crystal	symmetry	theory	calculated band-gap energy [eV]
K7Ba8CuNb8S32	P1	HSEsol	3.03